Simulation summary

SevenNet-l3i5 (machine-learned potential) run on LaYZn2Ga2 in P-3m1, No. 164 finished: frequency of the lowest Γ-point optical mode (negative values denote imaginary frequencies) = 20.00 1/cm
MACE-MPA-0 (machine-learned potential) run on Ni3Sb4 in C2/m, No. 12 finished: frequency of the lowest Γ-point optical mode (negative values denote imaginary frequencies) = 75.72 1/cm
MACE-MPA-0 (machine-learned potential) run on Hf2ZrFe4Ge4 in Immm finished: frequency of the lowest Γ-point optical mode (negative values denote imaginary frequencies) = 45.98 1/cm
r²SCAN run on B2 HfRu in Pm-3m, No. 221, -1.5% [111] uniaxial strain finished: frequency of the lowest Γ-point optical mode (negative values denote imaginary frequencies) = 169.4 1/cm